DFT results

Crystal  Symmetry  System  Theory  Remark  Result
amorphous SiO₂ with 4.1 OH/nm²  -  reaction O-H* + HfCp(NMe2)3 → O-Hf(C5H5)(NMe2)2* + HNMe2 (HfCp(NMe2)3 = (cyclopentadienyl)tris(dimethylamido)hafnium), 1.45 nm² slab cell, gas phase at 10 Pa  transition-state theory on ωB97M-V//r2SCAN+rVV10  r2SCAN+rVV10 missed its lab check on sticking probabilities; one patch of a glass that a learned potential made; the slab has a lower form  log10(k_rev/s⁻¹) at 250 °C 8.3; log10 of the reaction probability per surface collision at 250 °C 0.0
the gas-phase reaction Al(CH3CH(CH3)O)(CH3)2 + Si(O)(OSiH3)3 → Al(CH3CH(CH3)O)(CH2)(CH3) + Si(OH)(OSiH3)3  -  second reactant: a molecular model of a non-bridging oxygen, which is an Si-O radical; surface modeled: silica  ωB97X-D3(BJ)  the pair has a much lower bound form, so the molecule may stay on the site instead  ΔS of reaction at 1 bar and 298 K -12.6 J/(mol K); change in zero-point energy on reaction -1.9 kJ/mol
an O vacancy with added H near the interface of amorphous Al2O3 on amorphous InGaZnO4  -  1.2 Å into the amorphous Al2O3 from interface 1  HSE06  one site in one model; includes a wider rearrangement of the stack; a lower structure may be missing; the passivant doesn't stay bonded at the defect; not checked against measurements  binding energy versus interstitial H 5.2 Å into amorphous Al₂O₃, positive if bound, p-type limit with EF at the a-InGaZnO₄ VBM 0.56 eV; EB, positive when bound, relative to interstitial H 5.2 Å deep in amorphous Al₂O₃, EF = E_CBM of amorphous InGaZnO₄ 0.56 eV
two H on one O site, (2H)_O, in amorphous InGaZnO₄ with a low density of 4.75 g/cm³  -  Fermi level at the conduction-band minimum, relative to ½O₂ and ½H₂  HISS  a learned potential made the glass; not checked against measurements  std. dev. of formation energy over sites, q = +2 0.59 eV; std. dev. of formation energy over sites, q = 0 0.57 eV
the reaction NH3* + O* → NH2* + OH* on Si-terminated TaSi2(10-12)  -  -  r2SCAN+rVV10//rev-vdW-DF2  the same calculation in rev-vdW-DF2 missed its lab check; the surface itself rearranges; the barrier may be too low, as DFT didn't follow the whole path  activation energy Ea (reference: reactants adsorbed separately) 0.76 eV
the reaction CH3CH2OH* → CH3CHOH* + H* on Ir(111) precovered with 11.6 F per nm²  -  1.03 nm² cell  harmonic transition-state theory on rev-vdW-DF2  this method missed its lab check on clean surfaces' barriers; any barrier to entering the layer is left out  log10 of the reactive sticking coefficient at 300 °C, neglecting site blocking by the layer 0.0
Mo(110) with adsorbed Al(CH₃)F  -  -  RPBE//rev-vdW-DF2  the same calculation in rev-vdW-DF2 missed its lab check; some starts fell apart, so it may be short-lived  energy of formation from Al(s), CH₄(g), HF(g) and H₂(g) -1.49 eV
(0001) face of wurtzite-structure ZnO after hydroxylation, carrying 5.6 OH bridges per nm²  -  surface O atom (bonded to H and Zn, and to Ga of the adsorbate; 0.7 Å above the adsorbate-free surface's top heavy atom; one of 2 alike) beside reacted GaMe3 (split into C2H6Ga (on O) and CH3 (on Zn)), at a coverage of 0.92/nm²  r2SCAN+rVV10  the slab has an unscreened polarization field; other products may be lower  r(O-H) 0.97 angstrom; r(O-Zn) 1.99 angstrom; O–Ga bond length to the adsorbate 1.91 angstrom
cubic platinum (Pt)  Fm-3m, No. 225  -  PBEsol  not checked against measurements  bulk ballistic conductance per unit area along [1-21] at 300 K 2.17 ×10¹⁵ S/m²
monoclinic HfO2  P21/c  Lu on Hf's site next to Si on Hf's site, charge -1, C1 symmetry  PBEsol at r2SCAN's lattice  -  mean separation of the defect's silicon atom from 3 neighbouring oxygen atoms 1.674 angstrom
magnesium monoxide (MgO)  -  Pt replacing Mg, charge state +2, free-carrier scattering neglected, defect concentration 1 × 10²⁰ cm⁻³  r2SCAN + T-matrix and Boltzmann transport  this method missed its lab check on dopants that give free carriers; the defect's scattering is probably a little low  phonon thermal conductivity at 300 K with defect-induced force-constant changes but no mass difference 48.2 W/m·K
gas-phase dissociation 1,4-C6H4(NH2)2 → C6H6N (SMILES Nc1cc[c]cc1) + NH2  -  parent molecule: 1,4-diaminobenzene  B2GP-PLYP-D3(BJ)//ωB97X-D3(BJ)  not checked against measurements  bond strength (BDE, 0 K) 4.40 eV
orthorhombic AlMgSi  Pnma, No. 62  monocrystalline with (100) top facet, current flow in the plane of that facet and normal to [010], zero surface specularity  r2SCAN + a Boltzmann size-effect model  not checked against measurements; its bulk resistivity comes from a calculation that missed its lab check  electrical resistivity as a 5 nm thin film at 295 K 17.3 micro-ohm cm; electrical resistivity as a 10 nm thin film at 295 K 14.1 micro-ohm cm; electrical resistivity as a 20 nm thin film at 295 K 12.2 micro-ohm cm
HfZrO4  Pc  Al on Zr's site next to N on O's site, an ordered alloy, in its lowest form at each charge  HSE06  the supercell may bias an open shell's anisotropy; not checked against measurements  variation in defect formation energy with Fermi level at the top of the valence band, charge state -1, isotropic volume change of -1.5% -26 meV; variation in defect formation energy with Fermi level at the top of the valence band, charge state -1, isotropic volume change of +1.5% 16 meV; E_form(ε_biax = -2%) − E_form(ε_biax = 0), (001) plane, q = -1, EF = EV -143 meV; E_form(ε_biax = +2%) − E_form(ε_biax = 0), (001) plane, q = -1, EF = EV 14 meV; strain-induced shift in formation energy for charge state q = -1 with EF at the valence band maximum, uniaxial stress along [100], ε = -1% -10 meV; strain-induced shift in formation energy for charge state q = -1 with EF at the valence band maximum, uniaxial stress along [100], ε = +1% -5 meV
half-Heusler InLiSn  F-43m, No. 216  -  r2SCAN + Boltzmann transport with electron-phonon scattering  this method missed its lab check on Hall coefficients for a constant mean free path; its Fermi surface is small, so slight doping could change this greatly; may not be converged  low-field Hall coefficient R0 at T = 295 K -216 ×10⁻¹⁰ m³/C; Hall mobility limited by electron-phonon scattering at T = 295 K 460 cm²/Vs
Si₂N₂O glass  -  reaction Si-O + HCl → Si-Cl + H-O of one molecule with one Si-O bond, lowest of all such bonds tested  r2SCAN+rVV10  barely checked against measurements; a learned potential made the glass; probably about 0.2 eV too low, to judge by coupled cluster on molecules; the molecule may have easier ways to react; the attacked bond doesn't fully break  ETS (vs. free gas + empty glass) 0.33 eV
a-InGaZnO (In:Ga:Zn = 1:1:2)  -  O atom (bonded to 1 In and 2 Zn at 1.91 to 2.09 Å), defect-free, melt-quenched sample 3  r2SCAN with semicore states  such values missed their lab check; a learned potential made the glass  nuclear quadrupole coupling constant C_Q of ¹⁷O 4.50 MHz
diamond cubic Si  Fd-3m  B on Si's site next to Ga on Si's site, charge -1, spin 1/2, about C3v symmetry, nucleus: Ga with 1 B at 2.32 Å and 3 Si at 2.42 to 2.43 Å, part of the defect, 2.32 Å from the atom with the most spin  r2SCAN on HSE06 geometries  probably depends on the cell's size  Voronoi spin population of the atom 0.086 electrons
OH on a GaN(0001) slab with NH₂ on three out of four top Ga atoms and NH₃ on the others  -  coverage 0.95 per nm², reacted: OH2 (with H from the surface, unbound)  rev-vdW-DF2//r2SCAN+rVV10  not checked against measurements; the slab has an unscreened polarization field; other products may be lower  adsorption energy of the reacted state relative to the gas-phase molecule (negative if exothermic) -1.16 eV
aqueous Si(OSiH₃)₃-OSiH₃ + HF₂⁻ reaction (Si–O cleavage, SiO₂ cluster model)  -  3 extra explicit H2O, [etchant] = 1 M, associative pathway  ωB97M-V/SMD//B3LYP-D4  this method missed its lab check; the vibrations don't confirm a saddle  G_rel of the 2nd TS (H transfer, 25 °C, reference: reactants at infinite separation) 41.5 kJ/mol
clean anatase TiO₂(101)  -  -  HSE06 ΔSCF on r2SCAN+rVV10 geometries  its calibration, in a metal, may not carry over  titanium 2p3/2 ionisation energy (interior line, approx. 6 Å below the surface, relative to vacuum, calibrated against a single measured line) 463.70 eV
β-Si₃N₄(0001) with surface group densities of 6.0 nm⁻² (OH) and 6.0 nm⁻² (NH)  -  reaction O-H* + Ru(PhEt)(Et-chd) → O-Ru(Et-chd)(PhEt·H)* (Ru(PhEt)(Et-chd) = (1-ethyl-1,4-cyclohexadiene)(ethylbenzene)ruthenium), 1.50 nm² supercell  r2SCAN+rVV10  this method missed its lab check on barriers; a lower path may exist; the slab has a lower form  activation barrier from the adsorbed state 1.42 eV; transition-state energy relative to the separated reactants 0.51 eV
pristine Ru(0001)  -  reaction Ru(EtCp)2 → C14H17Ru* + H* (by C-H scission; Ru(EtCp)2 = bis(ethylcyclopentadienyl)ruthenium) at a full inhibitor layer of hexafluoroacetylacetone (enol) (bound by Hhfac → C5HO2F6* + ½ H2; 2.5 per nm²), less one molecule per cell,, 1.57 nm² slab cell, gas phase at 10 Pa  transition-state theory on r2SCAN+rVV10  not checked against measurements; assumes that the H is carried off; with estimated vibrations  log10 of the net rate per site in s⁻¹ at 150 °C, ignoring competing reactions 4.2; log10 of the net rate per site in s⁻¹ at 250 °C, ignoring competing reactions 4.1; log10 of the net rate per site in s⁻¹ at 350 °C, ignoring competing reactions 4.1
van der Waals stack of 5 WS₂ sheets in the order AbA, BaB, AcA, BaB, AbA  -  sites labeled bottom to top, uppercase for anions and lowercase for cations  LDA  not checked against measurements  interlayer gap d between layers 1 and 2 from the bottom, measured between facing atomic planes 2.949 angstrom; interlayer gap d between layers 2 and 3 from the bottom, measured between facing atomic planes 2.942 angstrom; interlayer gap d between layers 3 and 4 from the bottom, measured between facing atomic planes 2.942 angstrom; interlayer gap d between layers 4 and 5 from the bottom, measured between facing atomic planes 2.949 angstrom
HF₂⁻-induced splitting of the Si–N bond of the water-solvated silicon nitride cluster Si(NH₂)₃-N(SiH₃)₂  -  3 extra explicit H2O, [etchant] = 1 M, associative pathway  DLPNO-CCSD(T)/CBS//B3LYP-D4 plus ωB97M-V/SMD solvation  this method missed its lab check; probably overstates the barrier, as another protonated group would leave first; ωB97M-V's Si-N barriers are far below those from measured etch rates  ΔG‡ at 25 °C (maximum rise in G from the reactants or any prior minimum) 87.7 kJ/mol; log10 of the pseudo-first-order Eyring rate constant per bond in s⁻¹ at 25 °C and 1 mol/L etchant -2.6
the reaction 6 AlH3(N(CH3)3)(g) + 1/2 [ScBr3]2(g) → Al3Sc(s) + 3 AlBr(g) + 6 N(CH3)3(g) + 9 H2(g)  -  -  RPBE//rev-vdW-DF2  this method missed its lab check, putting depositions too far uphill  electronic energy change of the reaction, ΔE 3.14 eV; thermodynamic driving force as ΔG of reaction at 200 °C, each gas at 1 bar -4.18 eV; thermodynamic driving force as ΔG of reaction at 300 °C, each gas at 1 bar -5.59 eV; thermodynamic driving force as ΔG of reaction at 400 °C, each gas at 1 bar -7.02 eV
clean Ge(001)-2x1 with its in-plane lattice constant changed by −3.0%  -  reaction PH3(g) → PH2* + H* (dissociative adsorption) at the two atoms of one dimer (bare Ge and bare Ge), 2.41 nm² surface cell  r2SCAN+rVV10  this method missed its lab check on barriers  activation energy from the adsorbed state 0.92 eV; transition-state energy relative to the separated reactants -0.13 eV; reverse barrier 1.41 eV
the gas-phase dissociative electron attachment e⁻ + La(NH2)2 → La(NH2)⁻ + NH2  -  -  B2GP-PLYP-D3(BJ)//ωB97X-D3(BJ)  not checked against measurements; spin-contaminated  thermodynamic threshold energy at 0 K 3.45 eV
slab model of the tetragonal ZrO₂ (112) surface (P42/nmc, free-standing, 8 cation layers)  -  Miller indices referred to a 3.6 × 3.6 × 5.2 Å cell, 5 H₂O adsorbed per 37 Å² surface cell on each side  one-shot HSE06 on r2SCAN+rVV10 orbitals and geometries  this method missed its lab check; it may have no barrier to the lower form; some molecules are loosely bound and turn easily; sensitive to the arrangement of H; only metastable; the k-mesh can miss a band edge  ionisation energy from the bulk band edge (mean of both faces) 6.74 eV
gas-phase electron-impact dissociative ionization e + ZnCl(OSiH₃) → Zn(OSiH₃)⁺ + Cl + 2e  -  -  PBE0-D3(BJ)//ωB97X-D3(BJ)  not checked against measurements  thermodynamic threshold energy at 0 K 13.16 eV
gaseous tfac  -  name: the neutral radical of the trifluoroacetylacetonato ligand  ωB97M-V//ωB97X-D3(BJ)  not checked against measurements  vertical ionization potential 10.31 eV; adiabatic ionization energy (rearranged cation) 8.83 eV; EA_v 3.14 eV; vertical detachment energy (VDE) of the anion 3.69 eV
reaction Ni(dmap)2* → Ni(dmap)* + dmap* on Ni/Si-terminated NiSi(111)  -  dmap: 1-dimethylamino-2-propoxide  r2SCAN+rVV10//rev-vdW-DF2  the same calculation in rev-vdW-DF2 missed its lab check; the surface itself rearranges; DFT didn't follow the whole path  forward barrier Ea,fwd, referenced to the adsorbed reactant 0.54 eV; transition-state energy referenced to the vapor-phase reactant -2.47 eV